TM run on trigonal Hf3S2Se2Te2 (space group P3m1), -2.25% biaxial strain in the (0001) plane, other dimensions held finished: N(E) within ~0.2 eV of EF = 0.235 states/eV per atom
HSE06 run on Nb2WVC4 (space group Cm) finished: N(E) within ~0.2 eV of EF = 0.345 states/eV per atom
PBEsol run on CSi2 (space group C2/m) finished: N(E) within ~0.2 eV of EF = 0.217 states/eV per atom
rVV10 run on hexagonal MoVB4 (space group P6/mmm) finished: N(E) within ~0.2 eV of EF = 0.447 states/eV per atom
optB88-vdW run on Pt4Si3Ge (space group Pm) finished: N(E) within ~0.2 eV of EF = 0.254 states/eV per atom
HSE06 run on rhombohedral V6Mo (space group R-3) finished: N(E) within ~0.2 eV of EF = 1.031 states/eV per atom
PBEsol run on monoclinic VNb4 (space group C2/m) finished: N(E) within ~0.2 eV of EF = 1.525 states/eV per atom
WC run on orthorhombic Ni3S (space group Cmcm), +4.5% biaxial strain in the (001) plane, other dimensions held finished: N(E) within ~0.2 eV of EF = 1.216 states/eV per atom
LDA run on Ti3S3Se2Te (space group P3m1) finished: N(E) within ~0.2 eV of EF = 0.374 states/eV per atom
r2SCAN run on tetragonal CaPdRuSi2 (space group I-4m2) finished: N(E) within ~0.2 eV of EF = 0.319 states/eV per atom
r2SCAN+D3(BJ) run on Ti3RhAl3Sn2 (space group P-62m) finished: N(E) within ~0.2 eV of EF = 0.999 states/eV per atom
r2SCAN+rVV10 run on rhombohedral Ga4PAsSb2 (space group R3m), at 1.5 GPa finished: N(E) within ~0.2 eV of EF = 0.018 states/eV per atom
LDA run on hexagonal ZrNbSiC (space group P63mc), on the lattice of ZrNbAlC finished: N(E) within ~0.2 eV of EF = 0.407 states/eV per atom
HSE06 run on L12 PtPd3, -1% biaxial strain in the (001) plane finished: N(E) within ~0.2 eV of EF = 1.369 states/eV per atom, strain energy = 1.300 meV per atom, average of the two in-plane principal stresses (tension taken as positive) = -0.660 GPa
PBEsol run on rhombohedral Ca2PdAl3 (space group R-3m) finished: N(E) within ~0.2 eV of EF = 0.492 states/eV per atom, Hill-averaged shear modulus GH = 48.19 GPa, VRH-averaged elastic modulus E = 118.3 GPa, C11 = 133.9 GPa, C12 = 40.69 GPa, C13 = 38.61 GPa
r2SCAN run on rhombohedral In4GaN4Sb (space group R3m) (remark: doubtful) finished: N(E) within ~0.2 eV of EF = 0.105 states/eV per atom